{"formula": "single oxygen vacancy flanked by 2 N that substitute for 2 O, near the interface of amorphous Al2O3 on amorphous InGaZnO4", "case": "0.7 Å into the amorphous InGaZnO4 from interface 2", "xc": "TASK", "remark": "one site in one model; shallow levels aren't counted; the defect moves or rebonds away from this site; includes a wider rearrangement of the stack", "stable charge with the Fermi level at the VBM of amorphous InGaZnO4 [e]": 4, "stable charge with the Fermi level at the CBM of amorphous InGaZnO4 [e]": -2}
{"formula": "an O vacancy with added N near the interface of amorphous SiO2 on amorphous InGaZnO4", "case": "0.7 Å into the amorphous InGaZnO4 from interface 2", "xc": "r²SCAN", "remark": "one site in one model; shallow levels aren't counted", "stable charge with the Fermi level at the VBM of amorphous InGaZnO4 [e]": 2, "stable charge with the Fermi level at the CBM of amorphous InGaZnO4 [e]": -1}